{"compound": "orthorhombic NdPd₂Si", "space_group": "#62", "method": "r2SCAN", "TCR at 300 K [% per K]": 0.35, "electrical resistivity at 77 K [μΩ cm]": 18, "resistivity of a 8 nm nanowire along the most favorable of the three axes at 300 K [μΩ cm]": 100, "electronic mean free path λ at T = 300 K weighted by contribution to the current [nm]": 3.6, "Drude relaxation time at 300 K [fs]": 9.2, "electronic thermal conductivity from the Wiedemann–Franz law at 300 K [W/m·K]": 7.6}
{"compound": "HfRhIrZn", "space_group": "F-43m", "method": "PBEsol+SOC", "TCR at 300 K [% per K]": 0.35, "electrical resistivity at 77 K [μΩ cm]": 2.1, "resistivity of a 8 nm nanowire along the most favorable of the three axes at 300 K [μΩ cm]": 82, "electronic mean free path λ at T = 300 K weighted by contribution to the current [nm]": 45, "Drude relaxation time at 300 K [fs]": 63, "electronic thermal conductivity from the Wiedemann–Franz law at 300 K [W/m·K]": 62}